| Formula | Symmetry | Theory | Frequency of the lowest Γ-point optical mode (negative values denote imaginary frequencies) [cm⁻¹] |
|---|---|---|---|
| rhombohedral Cd5SSe2Te2 | R3m | Stillinger-Weber (force field) | 36.19 |